With HSE06+D3, we obtain for ordered Al0.5Ga1.5Te5 (P1, No. 1) a ΔH_mix relative to Al2Te5 (C2/m) and Ga2Te5 (C2/m) of 0.174 meV atom⁻¹.